Relaxed structures from a DFT study of interstitial B at the Si core of the Frank partial of vacancy type in SiC (P63mc)

They can include metastable forms and reference structures, such as a clean host or a free molecule. Learned potentials proposed many of the starting structures, and made any amorphous part.

The defect in the perfect supercell (BC384Si384, charge +2, net moment 1 μB), relaxed in r2SCAN:
769
Lattice="15.992 -20.1532 0 15.992 20.1532 0 0 0 12.3107" pbc="T T T"
C 15.874 -18.313 0.005
Si 17.776 -17.649 0.024
C 17.747 -15.765 0.006
C 21.321 -13.229 0.002
Si 19.548 -12.596 0.001
C 19.545 -10.704 0.001
Si 21.323 -10.078 0.001
C 10.662 -8.189 -0.001
C 15.992 -8.189 0
C 21.322 -8.19 0.001
Si 7.11 -7.56 0.001
Si 12.439 -7.556 -0.001
Si 17.769 -7.556 0
Si 23.098 -7.56 0.002
C 7.111 -5.665 0.002
C 12.44 -5.663 0
C 17.769 -5.663 0.001
C 23.099 -5.664 0.002
Si 5.337 -5.045 0.003
Si 10.664 -5.039 0.001
Si 15.992 -5.038 0
Si 21.32 -5.04 0.001
Si 26.648 -5.046 0.002
C 5.336 -3.154 0.004
C 10.663 -3.151 0.002
C 15.992 -3.15 0
C 21.322 -3.151 0
C 26.65 -3.151 0
Si 3.566 -2.531 0.005
Si 8.889 -2.521 0.002
Si 14.216 -2.519 0.001
Si 19.543 -2.52 0
Si 24.866 -2.523 0
C 3.559 -0.631 0.005
C 8.886 -0.626 0.003
C 14.215 -0.624 0.001
C 19.545 -0.625 -0.001
C 30.208 -0.495 0.002
Si 0.145 -0.118 0.001
Si 5.344 -0.005 0.005
Si 10.665 -0.001 0.002
Si 15.992 0 0
C 5.326 1.884 0.006
C 10.661 1.888 0.002
C 15.992 1.888 0
Si 7.111 2.519 0.004
Si 12.439 2.519 0.001
Si 17.767 2.519 -0.001
C 7.105 4.412 0.003
C 12.438 4.414 0.001
Si 5.332 5.038 0.003
Si 10.662 5.038 0.002
Si 15.991 5.037 0
C 10.661 6.927 0.002
C 15.992 6.927 0.001
Si 8.886 7.557 0.002
Si 14.215 7.556 0.002
Si 19.544 7.557 -0.001
C 8.885 9.453 0.002
C 14.215 9.454 0.002
C 19.546 9.452 0.001
Si 10.662 10.075 0.003
Si 15.992 10.073 0.002
Si 21.323 10.074 0
C 10.662 11.967 0.003
C 15.992 11.967 0.003
C 21.325 11.963 0.001
Si 12.438 12.593 0.003
Si 17.77 12.591 0.003
C 12.439 14.498 0.006
C 17.77 14.494 0.004
Si 15.994 15.105 0.005
C 15.998 17.022 0.009
Si 14.228 17.621 0.024
B 30.531 1.035 0.561
C 29.381 1.84 1.435
C 15.108 -15.705 1.545
Si 13.315 -15.099 1.527
Si 18.659 -15.116 1.545
C 13.326 -13.225 1.533
C 18.654 -13.233 1.537
Si 11.545 -12.59 1.533
Si 16.883 -12.589 1.537
C 11.55 -10.701 1.536
C 16.88 -10.701 1.537
C 22.211 -10.702 1.54
Si 7.996 -10.078 1.538
Si 13.326 -10.073 1.536
Si 18.659 -10.075 1.539
C 7.998 -8.19 1.539
C 13.327 -8.189 1.538
C 18.657 -8.189 1.539
C 23.988 -8.189 1.541
Si 9.774 -7.557 1.539
Si 15.104 -7.556 1.538
Si 20.434 -7.558 1.54
Si 25.763 -7.561 1.542
C 9.775 -5.664 1.54
C 15.104 -5.663 1.539
C 20.434 -5.664 1.54
C 25.764 -5.663 1.542
Si 8 -5.041 1.54
Si 13.328 -5.038 1.539
Si 18.656 -5.039 1.539
Si 23.984 -5.043 1.541
C 2.678 -3.161 1.546
C 7.999 -3.152 1.541
C 13.328 -3.151 1.54
C 18.657 -3.151 1.539
C 23.987 -3.151 1.54
C 29.321 -3.131 1.549
Si 6.227 -2.523 1.543
Si 11.552 -2.519 1.54
Si 16.879 -2.519 1.539
Si 22.206 -2.521 1.539
Si 27.52 -2.546 1.543
C 6.222 -0.627 1.544
C 11.551 -0.625 1.541
C 16.88 -0.625 1.539
C 22.209 -0.625 1.537
C 27.505 -0.643 1.538
Si 8.003 -0.002 1.542
Si 13.328 -0.001 1.54
Si 18.655 -0.001 1.538
Si 23.979 -0.001 1.536
C 7.995 1.887 1.542
C 13.326 1.888 1.54
C 18.657 1.888 1.538
C 23.99 1.887 1.533
Si 4.452 2.52 1.544
Si 9.776 2.519 1.541
Si 15.103 2.519 1.539
Si 20.43 2.519 1.536
Si 25.757 2.523 1.526
C 4.437 4.41 1.542
C 9.772 4.414 1.541
C 15.103 4.414 1.539
C 20.434 4.414 1.536
C 25.765 4.412 1.529
Si 7.998 5.038 1.542
Si 13.326 5.037 1.54
Si 18.655 5.037 1.537
Si 23.981 5.04 1.533
C 7.995 6.926 1.541
C 13.326 6.927 1.54
C 18.657 6.926 1.538
C 23.989 6.925 1.535
Si 6.221 7.557 1.541
Si 11.55 7.557 1.541
Si 16.88 7.556 1.54
Si 22.209 7.557 1.537
C 11.55 9.453 1.541
C 16.881 9.453 1.54
C 22.212 9.451 1.538
Si 7.996 10.075 1.541
Si 13.327 10.074 1.541
Si 18.658 10.073 1.54
C 13.327 11.967 1.542
C 18.659 11.964 1.54
Si 15.104 12.591 1.542
Si 20.438 12.59 1.54
C 15.105 14.495 1.544
C 20.439 14.486 1.541
Si 13.328 15.106 1.544
Si 18.667 15.101 1.545
C 0.924 -0.652 1.565
Si 2.703 -0.014 1.557
C 2.655 1.876 1.554
Si 16.905 17.602 1.562
Si 15.178 -17.529 1.666
Si 29.244 -0.118 1.661
C 16.018 -18.261 3.119
Si 17.798 -17.626 3.108
C 17.771 -15.738 3.086
Si 16.008 -15.086 3.1
C 10.666 -13.234 3.071
C 15.994 -13.217 3.079
C 21.322 -13.229 3.079
Si 14.214 -12.588 3.075
Si 19.548 -12.595 3.079
C 8.887 -10.704 3.076
C 14.215 -10.701 3.075
C 19.545 -10.703 3.077
Si 10.661 -10.075 3.076
Si 15.992 -10.073 3.077
Si 21.323 -10.078 3.079
C 10.662 -8.19 3.077
C 15.992 -8.189 3.077
C 21.322 -8.19 3.079
Si 7.11 -7.56 3.078
Si 12.439 -7.556 3.077
Si 17.769 -7.556 3.078
Si 23.099 -7.56 3.08
C 7.111 -5.665 3.079
C 12.44 -5.663 3.078
C 17.769 -5.663 3.078
C 23.099 -5.664 3.08
Si 5.337 -5.045 3.081
Si 10.664 -5.039 3.078
Si 15.992 -5.038 3.078
Si 21.32 -5.04 3.079
Si 26.649 -5.049 3.083
C 5.337 -3.154 3.082
C 10.663 -3.151 3.079
C 15.992 -3.151 3.078
C 21.322 -3.151 3.078
C 26.65 -3.156 3.084
Si 3.567 -2.529 3.088
Si 8.889 -2.521 3.08
Si 14.216 -2.519 3.078
Si 19.543 -2.52 3.078
Si 24.867 -2.526 3.08
C 30.212 -0.652 3.117
C 3.566 -0.631 3.091
C 8.886 -0.625 3.081
C 14.215 -0.624 3.079
C 19.545 -0.625 3.077
C 24.869 -0.628 3.077
Si 0.003 -0.002 3.079
Si 5.345 -0.003 3.086
Si 10.665 -0.001 3.08
Si 15.991 0 3.078
Si 21.318 -0.001 3.076
Si 26.63 -0.01 3.092
C 5.33 1.886 3.083
C 10.661 1.888 3.08
C 15.991 1.888 3.078
C 21.323 1.887 3.074
C 26.678 1.877 3.051
Si 7.113 2.519 3.081
Si 12.439 2.519 3.079
Si 17.767 2.519 3.076
Si 23.095 2.52 3.071
Si 28.443 2.505 3.082
C 7.106 4.413 3.08
C 12.438 4.414 3.079
C 17.768 4.414 3.076
C 23.099 4.413 3.071
C 28.443 4.389 3.055
Si 5.334 5.039 3.082
Si 10.662 5.038 3.08
Si 15.991 5.037 3.078
Si 21.319 5.038 3.074
Si 26.65 5.034 3.066
C 10.661 6.927 3.08
C 15.992 6.927 3.078
C 21.323 6.926 3.075
Si 8.886 7.557 3.08
Si 14.215 7.556 3.079
Si 19.544 7.556 3.077
Si 24.875 7.556 3.074
C 8.884 9.452 3.08
C 14.215 9.453 3.08
C 19.546 9.452 3.078
Si 10.662 10.074 3.08
Si 15.992 10.073 3.08
Si 21.323 10.074 3.078
C 10.662 11.966 3.081
C 15.993 11.965 3.08
C 21.325 11.963 3.079
Si 12.438 12.591 3.081
Si 17.772 12.589 3.081
C 12.439 14.494 3.082
C 17.772 14.487 3.082
Si 15.998 15.099 3.087
C 15.998 16.995 3.089
Si 14.223 17.602 3.108
Si 15.114 -17.625 4.647
C 15.107 -15.737 4.619
Si 13.33 -15.113 4.61
Si 18.667 -15.109 4.626
C 13.326 -13.231 4.608
C 18.658 -13.226 4.619
Si 11.548 -12.594 4.612
Si 16.885 -12.585 4.621
C 11.55 -10.703 4.613
C 16.881 -10.698 4.617
C 22.21 -10.702 4.618
Si 7.996 -10.078 4.615
Si 13.326 -10.073 4.614
Si 18.659 -10.074 4.617
C 7.998 -8.19 4.616
C 13.327 -8.189 4.615
C 18.658 -8.189 4.617
C 23.988 -8.19 4.619
Si 9.774 -7.558 4.616
Si 15.104 -7.556 4.616
Si 20.434 -7.558 4.618
Si 25.763 -7.562 4.62
C 9.775 -5.664 4.617
C 15.104 -5.663 4.617
C 20.434 -5.663 4.618
C 25.764 -5.665 4.621
Si 8 -5.041 4.618
Si 13.328 -5.038 4.617
Si 18.657 -5.039 4.617
Si 23.985 -5.043 4.619
C 2.669 -3.153 4.623
C 8 -3.152 4.619
C 13.328 -3.15 4.617
C 18.657 -3.151 4.617
C 23.987 -3.152 4.619
C 29.317 -3.161 4.631
Si 6.227 -2.523 4.622
Si 11.552 -2.519 4.618
Si 16.88 -2.519 4.617
Si 22.206 -2.521 4.617
Si 27.538 -2.53 4.624
C 0.89 -0.624 4.615
C 6.224 -0.626 4.623
C 11.551 -0.625 4.619
C 16.88 -0.625 4.617
C 22.209 -0.625 4.615
C 27.541 -0.63 4.617
Si 2.675 -0.005 4.625
Si 8.003 -0.001 4.621
Si 13.328 0 4.618
Si 18.655 -0.001 4.616
Si 23.979 -0.002 4.617
Si 29.313 -0.013 4.646
C 2.676 1.884 4.632
C 7.996 1.887 4.62
C 13.326 1.888 4.618
C 18.657 1.888 4.615
C 23.995 1.886 4.605
C 29.333 1.877 4.603
Si 4.455 2.52 4.627
Si 9.775 2.519 4.619
Si 15.103 2.519 4.617
Si 20.43 2.519 4.612
Si 25.767 2.521 4.606
C 4.444 4.413 4.621
C 9.772 4.414 4.619
C 15.103 4.414 4.617
C 20.433 4.413 4.613
C 25.769 4.41 4.604
Si 7.998 5.038 4.62
Si 13.326 5.037 4.618
Si 18.655 5.037 4.615
Si 23.984 5.039 4.609
C 7.995 6.926 4.619
C 13.326 6.927 4.618
C 18.657 6.926 4.616
C 23.989 6.924 4.612
Si 6.221 7.558 4.619
Si 11.55 7.556 4.619
Si 16.88 7.556 4.617
Si 22.209 7.557 4.614
C 11.549 9.453 4.619
C 16.881 9.452 4.618
C 22.212 9.45 4.616
Si 7.996 10.074 4.619
Si 13.326 10.073 4.619
Si 18.658 10.073 4.618
C 13.326 11.966 4.62
C 18.659 11.963 4.619
Si 15.104 12.589 4.621
Si 20.437 12.592 4.618
C 15.104 14.487 4.622
C 20.437 14.488 4.619
Si 13.326 15.101 4.627
Si 18.663 15.107 4.622
Si 16.89 17.628 4.627
C 10.661 -13.227 6.149
C 21.323 1.887 6.149
C 26.654 1.886 6.142
Si 23.095 2.52 6.146
Si 28.422 2.524 6.142
C 23.1 4.413 6.147
C 28.43 4.413 6.142
Si 26.649 5.042 6.146
C 15.998 -18.268 6.165
Si 17.778 -17.631 6.166
C 17.77 -15.74 6.16
Si 15.998 -15.106 6.16
C 15.992 -13.225 6.154
C 21.323 -13.228 6.158
Si 14.215 -12.591 6.15
Si 19.55 -12.593 6.158
C 8.885 -10.702 6.154
C 14.215 -10.701 6.151
C 19.546 -10.701 6.157
Si 10.66 -10.075 6.153
Si 15.992 -10.073 6.155
Si 21.324 -10.077 6.157
C 10.662 -8.189 6.154
C 15.992 -8.188 6.155
C 21.323 -8.189 6.157
Si 7.109 -7.559 6.155
Si 12.439 -7.556 6.154
Si 17.769 -7.557 6.156
Si 23.099 -7.559 6.158
C 7.11 -5.664 6.157
C 12.44 -5.663 6.155
C 17.769 -5.663 6.156
C 23.099 -5.664 6.158
Si 5.335 -5.043 6.158
Si 10.664 -5.039 6.156
Si 15.992 -5.038 6.156
Si 21.321 -5.041 6.157
Si 26.651 -5.045 6.16
C 5.334 -3.152 6.159
C 10.664 -3.151 6.157
C 15.992 -3.151 6.156
C 21.322 -3.151 6.156
C 26.652 -3.152 6.16
Si 3.562 -2.524 6.161
Si 8.889 -2.52 6.158
Si 14.216 -2.519 6.156
Si 19.543 -2.52 6.155
Si 24.871 -2.523 6.157
C 3.556 -0.627 6.162
C 8.887 -0.625 6.159
C 14.215 -0.624 6.156
C 19.544 -0.625 6.154
C 24.874 -0.626 6.153
C 30.212 -0.63 6.164
Si 0.005 -0.004 6.158
Si 5.339 -0.003 6.161
Si 10.665 -0.001 6.158
Si 15.991 0 6.155
Si 21.317 -0.001 6.153
Si 26.643 -0.003 6.155
C 5.334 1.886 6.164
C 10.66 1.888 6.158
C 15.992 1.888 6.155
Si 7.113 2.519 6.161
Si 12.439 2.519 6.157
Si 17.767 2.519 6.154
C 7.108 4.413 6.159
C 12.437 4.414 6.157
C 17.768 4.414 6.154
Si 5.336 5.039 6.16
Si 10.662 5.037 6.158
Si 15.991 5.037 6.155
Si 21.319 5.038 6.151
C 10.661 6.927 6.158
C 15.992 6.927 6.156
C 21.323 6.926 6.153
Si 8.885 7.557 6.158
Si 14.215 7.556 6.157
Si 19.544 7.556 6.154
Si 24.873 7.559 6.151
C 8.884 9.451 6.158
C 14.215 9.454 6.158
C 19.546 9.451 6.156
Si 10.661 10.073 6.158
Si 15.992 10.072 6.158
Si 21.323 10.074 6.155
C 10.661 11.964 6.159
C 15.993 11.964 6.159
C 21.324 11.963 6.156
Si 12.437 12.59 6.161
Si 17.771 12.591 6.158
C 12.437 14.488 6.164
C 17.771 14.489 6.159
Si 15.996 15.107 6.16
C 15.995 17.001 6.161
Si 14.218 17.624 6.166
Si 15.098 -17.628 7.685
C 15.101 -15.738 7.692
Si 13.324 -15.105 7.681
Si 18.663 -15.112 7.697
C 13.326 -13.224 7.687
C 18.657 -13.228 7.696
Si 11.546 -12.59 7.688
Si 16.883 -12.589 7.693
C 11.55 -10.7 7.691
C 16.88 -10.7 7.693
C 22.211 -10.702 7.697
Si 7.995 -10.077 7.692
Si 13.326 -10.073 7.691
Si 18.658 -10.075 7.695
C 7.997 -8.189 7.694
C 13.327 -8.188 7.693
C 18.658 -8.189 7.695
C 23.988 -8.189 7.697
Si 9.774 -7.557 7.693
Si 15.104 -7.555 7.694
Si 20.434 -7.558 7.695
Si 25.764 -7.56 7.698
C 9.775 -5.663 7.695
C 15.104 -5.663 7.694
C 20.434 -5.664 7.695
C 25.765 -5.663 7.699
Si 8 -5.041 7.695
Si 13.328 -5.038 7.694
Si 18.656 -5.039 7.695
Si 23.985 -5.042 7.697
C 2.668 -3.153 7.699
C 7.999 -3.152 7.697
C 13.328 -3.15 7.695
C 18.657 -3.151 7.694
C 23.988 -3.151 7.696
C 29.319 -3.15 7.704
Si 6.226 -2.522 7.697
Si 11.552 -2.519 7.696
Si 16.879 -2.519 7.694
Si 22.207 -2.521 7.694
Si 27.539 -2.523 7.697
C 0.892 -0.627 7.695
C 6.222 -0.626 7.699
C 11.551 -0.625 7.697
C 16.88 -0.625 7.694
C 22.208 -0.626 7.692
C 27.54 -0.624 7.692
Si 2.673 -0.003 7.697
Si 8.002 -0.002 7.698
Si 13.328 0 7.695
Si 18.655 -0.001 7.693
Si 23.978 -0.001 7.689
Si 29.311 0.002 7.684
C 2.666 1.885 7.705
C 7.994 1.887 7.7
C 13.326 1.888 7.695
C 18.657 1.888 7.692
C 23.983 1.887 7.684
C 29.315 1.89 7.673
Si 4.447 2.52 7.701
Si 9.775 2.519 7.698
Si 15.103 2.519 7.694
Si 20.431 2.519 7.689
Si 25.75 2.523 7.678
C 4.441 4.412 7.699
C 9.772 4.414 7.697
C 15.103 4.414 7.694
C 20.434 4.414 7.69
C 25.762 4.415 7.682
Si 7.998 5.038 7.698
Si 13.326 5.037 7.696
Si 18.655 5.037 7.692
Si 23.981 5.041 7.686
C 7.995 6.926 7.698
C 13.326 6.927 7.696
C 18.657 6.926 7.693
C 23.987 6.927 7.69
Si 6.221 7.558 7.697
Si 11.55 7.557 7.697
Si 16.88 7.556 7.695
Si 22.208 7.558 7.692
C 11.55 9.453 7.697
C 16.881 9.453 7.696
C 22.211 9.452 7.693
Si 7.996 10.075 7.697
Si 13.326 10.074 7.698
Si 18.658 10.073 7.695
C 13.326 11.967 7.7
C 18.659 11.964 7.696
Si 15.104 12.591 7.697
Si 20.437 12.592 7.695
C 15.104 14.49 7.698
C 20.436 14.489 7.697
Si 13.328 15.109 7.7
Si 18.662 15.108 7.697
Si 16.888 17.628 7.695
C 15.988 -18.267 9.226
Si 17.767 -17.63 9.233
C 17.765 -15.742 9.235
Si 15.995 -15.103 9.223
C 10.658 -13.223 9.226
C 15.991 -13.224 9.231
C 21.321 -13.229 9.237
Si 14.214 -12.587 9.225
Si 19.547 -12.597 9.236
C 8.884 -10.7 9.231
C 14.215 -10.699 9.23
C 19.545 -10.704 9.235
Si 10.66 -10.074 9.23
Si 15.992 -10.073 9.232
Si 21.323 -10.078 9.235
C 10.662 -8.188 9.232
C 15.992 -8.188 9.233
C 21.322 -8.19 9.235
Si 7.11 -7.559 9.233
Si 12.439 -7.556 9.232
Si 17.769 -7.556 9.233
Si 23.098 -7.559 9.235
C 7.11 -5.664 9.234
C 12.44 -5.663 9.233
C 17.769 -5.663 9.233
C 23.099 -5.664 9.235
Si 5.336 -5.044 9.235
Si 10.664 -5.039 9.233
Si 15.992 -5.038 9.233
Si 21.32 -5.04 9.234
Si 26.651 -5.041 9.237
C 5.335 -3.153 9.236
C 10.663 -3.151 9.235
C 15.992 -3.15 9.233
C 21.322 -3.151 9.233
C 26.655 -3.148 9.238
Si 3.564 -2.527 9.234
Si 8.889 -2.521 9.235
Si 14.216 -2.519 9.234
Si 19.543 -2.52 9.233
Si 24.87 -2.521 9.233
C 3.561 -0.629 9.234
C 8.886 -0.625 9.236
C 14.215 -0.624 9.234
C 19.544 -0.625 9.232
C 24.87 -0.625 9.229
C 30.21 -0.621 9.225
Si -0.001 0.001 9.217
Si 5.341 -0.003 9.236
Si 10.665 -0.001 9.235
Si 15.992 0 9.233
Si 21.317 -0.001 9.23
Si 26.634 0.003 9.218
C 5.322 1.885 9.243
C 10.661 1.888 9.236
C 15.992 1.888 9.233
C 21.32 1.887 9.229
C 26.64 1.891 9.214
Si 7.109 2.519 9.24
Si 12.439 2.519 9.235
Si 17.767 2.519 9.232
Si 23.09 2.521 9.224
Si 28.401 2.539 9.186
C 7.105 4.413 9.238
C 12.438 4.414 9.235
C 17.769 4.414 9.232
C 23.098 4.414 9.226
C 28.422 4.424 9.216
Si 5.332 5.038 9.237
Si 10.662 5.038 9.236
Si 15.991 5.037 9.233
Si 21.318 5.039 9.229
Si 26.642 5.048 9.22
C 10.661 6.927 9.236
C 15.992 6.927 9.234
C 21.322 6.926 9.231
Si 8.886 7.557 9.236
Si 14.215 7.557 9.235
Si 19.544 7.557 9.232
Si 24.871 7.562 9.228
C 8.885 9.453 9.236
C 14.215 9.454 9.236
C 19.546 9.452 9.234
Si 10.662 10.075 9.236
Si 15.992 10.074 9.235
Si 21.323 10.075 9.232
C 10.663 11.967 9.236
C 15.992 11.967 9.237
C 21.324 11.964 9.234
Si 12.439 12.596 9.239
Si 17.771 12.591 9.235
C 12.442 14.502 9.244
C 17.77 14.489 9.236
Si 15.995 15.105 9.234
C 15.993 17.001 9.234
Si 14.22 17.634 9.233
Si 15.069 -17.602 10.706
C 0.909 -0.644 10.745
Si 29.276 0.021 10.704
C 29.291 1.907 10.721
C 15.095 -15.73 10.766
Si 13.316 -15.097 10.752
Si 18.656 -15.12 10.771
C 13.324 -13.221 10.764
C 18.653 -13.235 10.777
Si 11.544 -12.588 10.765
Si 16.882 -12.59 10.768
C 11.549 -10.699 10.769
C 16.88 -10.701 10.771
C 22.211 -10.702 10.774
Si 7.995 -10.076 10.77
Si 13.325 -10.073 10.768
Si 18.658 -10.075 10.773
C 7.997 -8.189 10.772
C 13.327 -8.188 10.771
C 18.657 -8.19 10.773
C 23.988 -8.189 10.774
Si 9.774 -7.557 10.771
Si 15.104 -7.555 10.771
Si 20.434 -7.558 10.773
Si 25.763 -7.56 10.774
C 9.775 -5.663 10.772
C 15.104 -5.663 10.772
C 20.434 -5.664 10.773
C 25.764 -5.663 10.774
Si 8 -5.041 10.773
Si 13.328 -5.038 10.772
Si 18.656 -5.039 10.772
Si 23.984 -5.042 10.773
C 2.673 -3.157 10.776
C 7.999 -3.152 10.774
C 13.328 -3.15 10.773
C 18.657 -3.151 10.772
C 23.986 -3.151 10.772
C 29.328 -3.113 10.793
Si 6.226 -2.523 10.775
Si 11.552 -2.519 10.773
Si 16.879 -2.519 10.772
Si 22.205 -2.521 10.771
Si 27.533 -2.518 10.774
C 6.222 -0.627 10.776
C 11.551 -0.625 10.774
C 16.88 -0.625 10.772
C 22.208 -0.625 10.77
C 27.529 -0.62 10.766
Si 2.694 -0.011 10.768
Si 8.002 -0.002 10.775
Si 13.328 -0.001 10.773
Si 18.655 -0.001 10.771
Si 23.977 -0.001 10.766
C 2.636 1.876 10.788
C 7.995 1.887 10.776
C 13.327 1.888 10.773
C 18.657 1.888 10.771
C 23.982 1.887 10.764
Si 4.441 2.519 10.783
Si 9.775 2.519 10.775
Si 15.103 2.519 10.772
Si 20.43 2.52 10.768
Si 25.746 2.525 10.751
C 4.435 4.409 10.778
C 9.772 4.414 10.774
C 15.103 4.414 10.772
C 20.434 4.414 10.768
C 25.762 4.415 10.762
Si 7.997 5.038 10.775
Si 13.327 5.037 10.773
Si 18.655 5.037 10.77
Si 23.98 5.041 10.765
C 7.995 6.926 10.775
C 13.326 6.927 10.774
C 18.657 6.926 10.771
C 23.987 6.927 10.768
Si 6.221 7.557 10.774
Si 11.55 7.557 10.774
Si 16.88 7.556 10.773
Si 22.208 7.558 10.769
C 11.55 9.454 10.774
C 16.881 9.453 10.774
C 22.212 9.452 10.771
Si 7.997 10.075 10.774
Si 13.327 10.074 10.775
Si 18.658 10.074 10.773
C 13.328 11.968 10.776
C 18.658 11.965 10.774
Si 15.104 12.593 10.775
Si 20.438 12.591 10.773
C 15.105 14.498 10.777
C 20.438 14.487 10.774
Si 13.331 15.118 10.783
Si 18.665 15.103 10.774
Si 16.897 17.606 10.761
Si 28.384 2.552 12.243
Si 15.992 -15.099 12.298
C 10.66 -13.224 12.305
C 15.99 -13.226 12.308
Si 14.212 -12.588 12.304
C 8.885 -10.701 12.309
C 14.215 -10.701 12.308
Si 10.66 -10.074 12.308
Si 15.992 -10.073 12.309
C 24.872 -0.625 12.307
Si 21.317 -0.001 12.309
Si 26.633 0.002 12.296
C 21.322 1.888 12.308
C 26.644 1.887 12.295
Si 23.093 2.521 12.305
C 17.768 4.414 12.309
C 23.099 4.413 12.305
C 28.428 4.423 12.296
Si 21.318 5.038 12.307
Si 26.639 5.049 12.3
C 21.323 6.926 12.309
Si 24.871 7.561 12.306
